Simulation summary

r2SCAN on HSE06 geometries run on monoclinic HfO2 (P21/c), Nb on Hf's site next to interstitial F, charge -2, spin 1, about C1 symmetry, nucleus: Hf with 7 O at 2.01 to 2.27 Å, 3.37 Å from the atom with the most spin finished: net spin within the atom's Voronoi cell = 0.008 electrons
r2SCAN on HSE06 geometries run on 4H-SiC, Be(Si)–Hᵢ center, 4H polytype, charge 0, spin 1/2, on the quasi-cubic site of Si, about C1 symmetry, nucleus: C with 3 Si at 1.86 to 1.87 Å and 1 Be at 1.93 Å, with the most spin finished: net spin within the atom's Voronoi cell = 0.210 electrons